monoclinic Sr2Al2O5 (space group C2/m, No. 12) / MACE-MPA-0 (machine-learned potential) / shear modulus (Hill average) 62.68 GPa / Young's modulus (Hill average) 156.8 GPa / Poisson's ratio (Hill average) 0.251 / longitudinal speed of sound in a polycrystal 6.597 km/s / transverse speed of sound in a polycrystal 3.803 km/s / elastic Debye temperature 532.4 K
orthorhombic SrPtO3 (space group Cmcm, No. 63) / GGA-PBEsol / shear modulus (Hill average) 72.80 GPa / Young's modulus (Hill average) 189.8 GPa / Poisson's ratio (Hill average) 0.304 / longitudinal speed of sound in a polycrystal 5.385 km/s / transverse speed of sound in a polycrystal 2.859 km/s